| crystal | system | method | result |
|---|---|---|---|
| CH$_3$N(CH$_3$)CH$_2$CH(O)N(CH$_3$)CH$_3$* on Co(0001) | - | rev-vdW-DF2 | shortest bond from adsorbate N to surface Co 2.31 Å; shortest bond from adsorbate O to surface Co 1.98 Å; longest C-N bond length within the adsorbate 1.49 Å; C-C bond length within the adsorbate 1.53 Å; C-O bond length within the adsorbate 1.46 Å |
| NO on the bare CoSi$_2$(111) surface, terminated by a complete Si-Co-Si trilayer | coverage 0.91 per nm², intact | rev-vdW-DF2 | shortest bond from adsorbate N to surface Co 1.94 Å |
| CH$_3$C(CH$_3$)NCCHN adsorbed on the Al/Co-terminated CoAl(110) surface | - | rev-vdW-DF2 | shortest bond from adsorbate N to surface Co 1.93 Å; shortest bond from adsorbate C to surface Al 2.01 Å; shortest bond from adsorbate C to surface Co 2.00 Å; shortest bond from adsorbate N to surface Al 1.88 Å; longest C-C bond length within the adsorbate 1.50 Å; longest C-N bond length within the adsorbate 1.41 Å |
| N$_2$ adsorbed on the Co/Si-terminated CoSi(100) surface | - | rev-vdW-DF2 | shortest bond from adsorbate N to surface Co 1.81 Å; N-N bond length within the adsorbate 1.12 Å |